First-principles data

## LaZnGe (I41md)
r2SCAN results
mean Bader charge (La): 1.48 e
mean Bader charge (Zn): -0.34 e
mean Bader charge (Ge): -1.15 e